First-principles data

An S atom (in C4H9S; bonded to C, and to 3 Mo of the surface) of reacted BuSH (split into C4H9S (on Mo) and H (on Mo)) on Mo(110), with half a layer of O in threefold hollows (2×1) (coverage 0.89 per nm²) was studied in r²SCAN+rVV10 (remark: other products may be lower), where its d_S-C equals 1.85 Å, its length of the shortest bond from sulfur to surface molybdenum equals 2.37 Å, its maximum S–Mo bond distance to the substrate equals 2.47 Å and its Δz above the uppermost heavy atom of the adsorbate-free surface equals 0.7 Å. The band of the O-H stretch of OH bonded to Al (3 modes per cell) on a-Al2O3 (7.2 OH/nm²) (lateral cell size 1.1 nm²) was studied in PBEsol (remark: such values missed their lab check in r2SCAN+rVV10; one small patch, and a learned potential made the glass), where its mean harmonic wavenumber weighted by IR intensity equals 3771 cm⁻¹. The ligand transfer F* + SiHCl(CH3)2 → Cl* + SiHF(CH3)2, which hands Cl to a top Si atom (originally bonded to 3 O and 1 F) on SiO2(101) (α-cristobalite) with 4.9 F nm⁻² (lateral cell area of 1.63 nm²) was studied in transition-state theory on RPBE//r²SCAN+rVV10 (remark: r2SCAN+rVV10 missed its lab check on barriers), where its log10 of the rate per vacant site in s⁻¹ for barrier crossing from the gas phase, 1 Torr and 150 °C equals -25.7, its log10 of the rate per vacant site in s⁻¹ for barrier crossing from the gas phase, 1 Torr and 250 °C equals -20.7 and its log10 of the rate per vacant site in s⁻¹ for barrier crossing from the gas phase, 1 Torr and 350 °C equals -17.2. Within HSE06 (partly with r²SCAN force constants) + T-matrix and Boltzmann transport, niobium on the silicon site (Nb_Si) in 3C-SiC (1×10²⁰ cm⁻³ of defects in the +1 charge state, neglecting phonon-carrier scattering) (remark: the same calculation in r2SCAN missed its lab check on dopants that give free carriers; the defect's scattering is probably a little low; may not be converged in the phonon mesh; from a small supercell, whose images affect the defect strongly) is found to have a reduction in lattice thermal conductivity at room temperature of 60 % and a defect contribution to the thermal resistivity at room temperature of 2.8 m K/kW. Within r²SCAN+rVV10, one H2 molecule in Nb2O5 in the amorphous state (transition-state structure in the ring of 6 Nb and 6 O forming one cell's limiting constriction, whose centre lies 1.95 Å from the nearest atom of the undistorted network, shortest contact 1.93 Å from guest H to host O) (remark: a learned potential made the glass) is found to have a harmonic wavenumber ν̃ of the highest-frequency guest mode in a rigid glass matrix of 4260 cm⁻¹, a 2nd largest harmonic wavenumber of the guest species with the host immobilized of 800 cm⁻¹, a 3rd highest harmonic frequency of the guest (host atoms fixed) of 720 cm⁻¹, a harmonic wavenumber ν̃ of the 4th highest guest mode in a rigid glass matrix of 560 cm⁻¹ and a harmonic wavenumber ν̃ of the 5th highest guest mode in a rigid glass matrix of 430 cm⁻¹. Within PBEsol + Landauer transport, Ti at the Σ5 (310)[001] symmetric tilt grain boundary in fcc Cu (substituting for Cu, 2.47 solute atoms per nm²) (remark: the same calculation in r2SCAN missed its lab check on pure metals' clean boundaries; may not be converged) is found to have an increase in resistance-area product over the clean boundary of 0.319 fΩ m², a specific resistance of 0.470 fΩ m², a mean electron reflectivity of 35.0 % and a Landauer conductance per unit cross-sectional area of 0.7461 ×10¹⁵ S/m². Within r²SCAN+rVV10, the reaction Si-N + H2 → Si-H + H-N of one molecule with one Si-N bond in H-containing amorphous SiOCN (11 at.% H, simulated as Si40O40N18C10H14) (at one 1.71 Å bond picked as typical, with the attacked Si bonded to 1 O and 3 N, and the leaving N to 3 Si at angles of 117° and 135° to the bond, in the product) (remark: the glass is a bond-switching model; the attacked bond doesn't fully break) is found to have a Si–N distance for the scissile bond (attacked to departing atom) of 1.88 Å, a Si–H distance (attacked atom to the molecule's attacking atom) of 1.51 Å, a distance d(H–H) between the molecule's attacking atom and the atom being transferred of 3.21 Å and a distance of the transferred hydrogen atom from the leaving nitrogen atom of 1.03 Å. Within LAK on r²SCAN geometries, an O atom (bonded to 2 In, 1 Ga and 1 Zn at 1.88 to 2.35 Å) in amorphous mixed oxide of indium, gallium and zinc in the atomic proportions 4:1:1 (defect-free quenched configuration #3) (remark: such values missed their lab check; a learned potential made the glass) is found to have a ¹⁷O NMR quadrupolar coupling parameter C_Q of 4.43 MHz. a pair of neutral Cu and Hg atoms in vacuum (lowest state found, referenced to the free atoms) was studied in scalar-relativistic LDA (remark: not checked against measurements), where its pair potential V(r) at r = 2.4 Å equals -0.875 eV. Within RPBE on r²SCAN geometries, Ru-site V at the energy barrier top for 1/3[-12-10] shear on (10-10) in hexagonal Ru (space group P6_3/mmc, #194) (remark: not checked against measurements; the reference site may not be converged) is found to have a segregation energy at the site closest to the fault plane (negative = bound) of -0.128 eV and a segregation energy at the lowest-energy site near the fault (negative = bound) of -0.235 eV. Within scalar-relativistic LDA, a pair of neutral H and Cl atoms in vacuum (lowest-lying state found, central collision (b = 0), energy in the centre-of-mass frame) (remark: not checked against measurements) is found to have a minimum internuclear distance at a collision energy of 1000 eV of 0.1215 Å and a minimum internuclear distance at a collision energy of 3000 eV of 0.0567 Å. Within r²SCAN ΔSCF, an O atom (neighbours Ga at 1.80 Å (which has 5 O), Ga at 1.89 Å (6 O), In at 2.14 Å (6 O)) in a-InGaO (In:Ga = 1:2) (defect-free quenched configuration #2) (remark: not checked against measurements; a learned potential made the glass) is found to have a core-electron binding energy shift ΔCEBE of O 1s from the O mean in the defect-free film of -0.49 eV. Within ωB97M-V//ωB97X-D3(BJ), formation of the O⁺ fragment ion from gaseous SnOF⁺ by neutral loss of SnF (remark: not checked against measurements; a ground state's spin is unsure) is found to have a D(0 K) of 6.99 eV. Within transition-state theory on r²SCAN+rVV10, the reaction Ge-H* + BCl3 → Ge-BCl2* + HCl (ligand exchange on a hydrogen-ended surface) on Ge(100) (2×1) surface with two H per dimer, one on each dimer atom (1.28 nm² slab cell) (remark: not checked against measurements) is found to have a log₁₀ of the rate of crossing the barrier from the gas, per free site, in s⁻¹, at p = 1 Torr and T = 100 °C of -12.4, a log₁₀ of the rate of crossing the barrier from the gas, per free site, in s⁻¹, at p = 1 Torr and T = 200 °C of -9.3, a log₁₀ of the rate of crossing the barrier from the gas, per free site, in s⁻¹, at p = 1 Torr and T = 300 °C of -7.3, a log₁₀ of the rate of crossing the barrier from the gas, per free site, in s⁻¹, at p = 1 Torr and T = 400 °C of -5.8, a log10[k(100 °C)/s⁻¹], starting from the adsorbed state of -4.4 and a log10[k(200 °C)/s⁻¹], starting from the adsorbed state of -0.7. the asymmetric 67° grain boundary (1 -2 0)/(-1 -4 2) in MnP-type RhSi was studied in RPBE (remark: not checked against measurements), where its grain boundary energy per unit area equals 0.88 J/m2. Within optB88-vdW on rev-vdW-DF2 geometries, an ordered monolayer of the alkyne C14H26 (R-C≡CH → RCC* + ½ H2, R = dodecyl) on bare (100) surface of TiN (3.2 molecules/nm², 2 per cell) (remark: this kind of calculation missed its lab check; such changes were mostly too negative; noisy by about 0.05 eV) is found to have a WF shift vs. uncoated substrate of 0.76 eV. the gas-phase reaction Hf(MeCp)2(CH3)2 + cyclo[NHSiH2NHSiH2] → Hf(cyclo[NSiH2NHSiH2])(MeCp)(CH3)2 + MeCpH (second reactant: a molecular model of a silazane ring of two Si; surface modeled: silicon nitride; MeCpH: 1-methylcyclopentadiene) was studied in ωB97X-D3(BJ) (remark: a structure keeps a stray imaginary mode), where its entropy change from separated reactants to the transition state on the singlet potential energy surface at 298 K and 1 bar equals -181.8 J/(mol K) and its ZPE correction to the singlet barrier height measured from the isolated reactants equals -9.3 kJ/mol. Within r2SCAN, an O atom (bonded to 1 Ga and 3 Zn; 2.93 Å from the defect) at an O vacancy (charge 0; the missing O was bonded to 2 Ga and 1 Zn; nearest metals Zn at 1.6 Å, Ga at 1.8 Å, Ga at 1.8 Å, Zn at 3.2 Å and In at 3.4 Å) in a-InGaZnO4 cooled at a rate of 270 × 10¹² K/s (remark: such values missed their lab check; a learned potential made the glass; the sign means little, as η is near 1) is found to have a ¹⁷O NMR quadrupolar coupling parameter C_Q of 2.33 MHz and an EFG asymmetry parameter η of 1. a pair of neutral Ni and Te atoms in vacuum (classical trajectories on the repulsive branch of the lowest potential curve found, Te impinging on stationary Ni, laboratory impact energy) was studied in scalar-relativistic r²SCAN (remark: not checked against measurements), where its nuclear stopping cross-section Sn(E) at E = 317 eV equals 590 eV Å², its nuclear stopping cross-section Sn(E) at E = 952 eV equals 1140 eV Å², its nuclear stopping cross-section Sn(E) at E = 3174 eV equals 2090 eV Å² and its nuclear stopping cross-section Sn(E) at E = 9522 eV equals 3330 eV Å². Within r²SCAN+rVV10, the reaction Mg(C5H5)2(g) + H* → MgC5H5* + C5H6(g) (exchange with a surface group; the molecule's C atom bonds to the surface group's H atom, and the rest of the molecule stays on the surface) at a surface N atom on Al0.25Ga0.75N (000-1) face covered with adsorbed hydrogen (H-covered to 0.75 monolayer, 1.04 nm² periodic surface cell) (remark: crowded by its periodic images; one random arrangement of the alloy) is found to have a zero-point correction to the activation barrier (from an intermediate) of -0.06 eV and a ZPE(TS) − ZPE(separated reactants) of -0.08 eV. An O atom (bonded to 4 In at 2.21 to 2.34 Å) in amorphous In-Ga-Zn oxide (In:Ga:Zn = 1:1:2) (defect-free, quenched sample 6) was studied in HSE06 on r²SCAN geometries (remark: such values missed their lab check; a learned potential made the glass), where its ¹⁷O NMR quadrupolar coupling parameter C_Q equals 4.66 MHz. Within r²SCAN+rVV10, a surface Ni atom (bonded to 4 Si, and to C of the adsorbate; level with the adsorbate-free surface's top heavy atom) beside reacted CF3COOH (split into OH (on Si) and C2F3O (on Ni and Si)) on clean NiSi(010) surface (indexed in Pnma with b as the shortest axis) (areal coverage of 0.89 per square nanometer) (remark: the thin slab distorts; the surface is metastable, as it has a lower form; other products may be lower) is found to have a Ni-Si bond length (min) of 2.24 Å, a Ni-Si bond length (max) of 2.28 Å and a r(Ni_surf–C_ads) of 2.11 Å. Within transition-state theory on rev-vdW-DF2//r²SCAN+rVV10 (no better than guessing on published processes), the initial uptake of RuO4 after the inhibitor pyridine (100 Pa; a layer with a one-molecule gap in each cell wherever it stays) on bare Cu(111) vs. methylated a-SiO2 as a SiOCH model (2.8 nm⁻² Si-CH3, 1.4 nm⁻² OH) (precursor pressure at the surface 10 Pa) (remark: this method missed its lab check on sticking probabilities; first steps on ideal surfaces, not a film's selectivity; one patch of a glass that a learned potential made; the slab may have a lower form; this approach missed its lab check on selectivity; uptake on Cu(111) is rough; uptake on SiOCH may be too low) is found to have a log10(R_Cu(111)/R_SiOCH) for uptake at 150 °C of 13.8, a log10(R_Cu(111)/R_SiOCH) for uptake at 250 °C of 11.9 and a log10(R_Cu(111)/R_SiOCH) for uptake at 350 °C of 10.6. free-standing 2H-WS2 monolayer with an adsorbed Sb atom was studied in dielectric-dependent range-separated hybrid r²SCAN (remark: such values missed their lab check), where its E(1+/0) - E_VBM equals 0.88 eV, its E_CBM - E(1+/0) equals 2.05 eV and its ε(+1/0) − E_vac equals -5.55 eV. Within PBE0-D3(BJ)/SMD//B3LYP-D4, the wet-etch step in which HF in water breaks the Mo-O bond of the MoO3 cluster model MoO2(OH)-OMoO2OH (3 additional explicit waters, etchant concentration 1 mol/L, via initial coordination of the entering group to the metal) (remark: this method missed its lab check; the metal has fewer neighbors than in many solids, so may react far more easily than its film; the metal may hold too few waters; ωB97M-V's barriers on metals are below measured ones; forms with a further bridge, which can be much lower, were left out) is found to have an activation free energy at 25 °C (largest rise from the reactants or any earlier minimum) of 42.1 kJ/mol and a log10 of the per-bond transition state theory rate in s⁻¹ at 25 °C in 1 M etchant of 5.4. the reaction CH2CHC* → CHCHC* + H* on Si-terminated IrSi(011) (axes b < a < c) was studied in RPBE//rev-vdW-DF2 (remark: not checked against measurements), where its ΔE of reaction with adsorbates at infinite separation equals 0.27 eV. TiO2 in the rutile structure with Ca on 1 of the Ti sites and 1 O site left vacant in 12 formula units (lowest in energy of the configurations sampled, zero-stress P1 structure, undistorted rutile axes a ≤ b, monodomain at 0 K with strain held fixed) was studied in PBEsol (remark: the same calculation in r2SCAN+rVV10 missed its lab check; the rutile cell is partly reconstructed; the rutile cell can't hold a distortion that may lower it; a very soft mode makes the permittivity uncertain along one axis; functionals disagree on whether it's polar; the cell is polar, so this may be a frozen ferroelectric's response; undoped rutile TiO2 comes out much too soft), where its smallest principal component of the static permittivity tensor equals 97.5, its middle eigenvalue of ε_static equals 134 and its highest principal value of the static permittivity tensor equals 248. The etch step F2(g) → F (on a further H) + F (on a further N), with the surface's N-H parted, which frees HF (the first reaction of F2 near the Si-N back bond of (*N)3SiF) on a-Si3N4 (4.3 F nm⁻², 4.3 NH nm⁻²) (at a site with one N that starts bonded to Si at 1.74, Si at 1.77 and Si at 1.79 Å, 1.16 nm² cell) was studied in r²SCAN+rVV10 (remark: its edge-sharing tetrahedra may be unusually reactive; one patch of a glass that a learned potential made; one site of one small amorphous model; the surface is metastable, as it has a lower form), where its ZPE(product) − ZPE(separated reactants) equals 0.06 eV. Within RPBE//rev-vdW-DF2, the Si-terminated (021) surface of C49-TiSi2 (indexed with a < c < b) with a layer of adsorbed Ti atoms (simulation cell of 1.36 nm² in the surface plane) (remark: not checked against measurements; the surface itself rearranges; lies above a mixture of thinner and denser layers in rev-vdW-DF2) is found to have an average formation energy per adsorbed species at 7.4 per square nanometre, referred to solid titanium of -0.15 eV. gaseous FeI2(CO) (name: carbonyldiiodoiron) was studied in B2GP-PLYP-D3(BJ)//ωB97X-D3(BJ) (remark: not checked against measurements; probably a little low, as the bonds to iodine come out too short), where its EA (vertical) equals 2.34 eV. the reaction Mo(OH)* + H* → Mo* + H2O* on Mo/N-terminated β-Mo2N(001) was studied in r²SCAN+rVV10//rev-vdW-DF2 (remark: the same calculation in rev-vdW-DF2 missed its lab check; the saddle is only one stage's, and another may be higher; a much lower path may exist; DFT didn't follow the whole path), where its activation energy relative to the separately adsorbed reactants equals 2.03 eV. the gas-phase dissociation SnCl4(NHMe2) → SnCl4 + HNMe2 was studied in PBE0-D3(BJ)//ωB97X-D3(BJ) (remark: not checked against measurements), where its bond dissociation energy at 0 K equals 0.84 eV.